B3LYP-D4/C-PCM run on the second intermediate in the aqueous oxidation of the Ge-Si bond of Ge(OH)-Si at a corner of a ten-atom cage cut from silicon and capped with H, as on a (111) face, with Si elsewhere (a cluster model of SiGe) by H2O2, 3 further explicit waters, etchant at 1 mol/L, multistep oxidation; at this point: with the bond broken and nothing in its place finished: Ge-Si distance (bond to the leaving group) = 4.742 Å
B3LYP-D4/C-PCM run on transition state 4 for OH⁻-mediated Ge-Si bond scission in GeH2F-SiH3, a cluster model of SiGe, in aqueous solution, 3 further explicit waters, etchant at 1 mol/L, associative path; at this point: H transfer finished: Ge-Si distance (bond to the leaving group) = 4.360 Å, magnitude of the imaginary frequency = 1043 cm-1